With SCAN, we obtain for AgHg2InSe2S2 [Fmm2] (remark: doubtful: it includes the strain energy of another functional's geometry) a mixing energy relative to AgHg2InS4 and AgHg2InSe4 in the I-42m structure of 4.193 meV atom⁻¹.